Simulation summary

Formula, Symmetry, System, Method, Remark, Result
Ti7Ir, Pm-3, -, PET-MAD-S 1.6 (machine-learned potential), without LO-TO splitting, maximum zone-center phonon frequency (no LO-TO splitting) 314 cm^-1
Mg2Sr3BaSb2As2, "Cm, no. 8", -, DFT (PBEsol), doubtful, static dielectric constant κ 16.4
CaMo2O4, Cmcm, -, r2SCAN+D3(BJ), -, enthalpy of formation -2.16 eV atom⁻¹
Al4Ga3InCa2Ba2, "I4mm, no. 107", -, DFT (PBEsol), -, mass density 4.289 g/cc; average nearest-neighbour interatomic distance 2.894 Å; cell length a 6.218 Å; c 15.76 Å; Ca-site bond length averaged over the 8 nearest neighbours 3.221 Å
La2AgCd3, P-6m2, at 1.5 GPa, SCAN, -, N(E) within ~0.2 eV of E_F 0.648 states/eV per atom
GaSc4As5, "Imm2, no. 44", keeping the In4GaAs5 lattice, HSE06 hybrid DFT, -, theoretical E_g 2.01 eV
Al3Sc2Ge, "R-3m, no. 166", -, MACE-MPA-0 (machine-learned potential), -, enthalpy of formation -0.46 eV atom⁻¹
AuTiB, "P-3m1, no. 164", -, MACE-MPA-0 (machine-learned potential), -, single-crystal elastic constant C44 10.79 GPa; ν (Hill average) 0.321; polycrystalline longitudinal elastic wave velocity v_l 3.424 km/s; shear sound speed (polycrystalline) 1.757 km/s; elastic-constant Debye temperature T_D 245.3 K
HgPb4STe4, "R3m, no. 160", -, DFT (PBEsol), -, mass density 8.583 g/cc; average nearest-neighbour interatomic distance 3.084 Å; cell length a 4.428 Å; c 53.73 Å; Hg-site bond length averaged over the 6 nearest neighbours 3.038 Å
MgSr2Ba, "P4/mmm, no. 123", keeping the BaSr2Zn lattice, HSE06 hybrid DFT, -, N(E) within ~0.2 eV of E_F 0.981 states/eV per atom; avg. Fermi velocity v_F 3.103 10⁵ m/s
Ga2Hf4CN, "P-3m1, no. 164", -, WC, doubtful: it includes the strain energy of another functional's geometry, enthalpy of formation -1.01 eV atom⁻¹
ZnCuGe, "F-43m, no. 216", keeping the AuZnGe lattice, SevenNet-l3i5 (machine-learned potential), -, wavenumber of the lowest-lying optical phonon at the Brillouin zone centre (negative if imaginary) 83.27 cm^-1
Pb2Cd2SSe2Te, "Amm2, no. 38", -, DFT (PBEsol), -, hole conductivity effective mass (directional harmonic mean) 0.575 m₀
Al2Ga2Sc3N7, "R-3m, no. 166", -, DFT (PBEsol), -, elastic-constant Debye temperature T_D 854.0 K
ordered ZnS0.25Se0.75, "I-42m, no. 121", "uniaxial ε_[001] = +2%, ε_⊥ = 0", DFT (PBEsol), -, E_strained − E_unstrained 2.463 meV/atom; uniaxial stress σ (positive in tension) 1.820 GPa
SnCdCuAgS4, "I-4, no. 82", -, rev-vdW-DF2, doubtful: it includes the strain energy of another functional's geometry, enthalpy of formation -0.45 eV atom⁻¹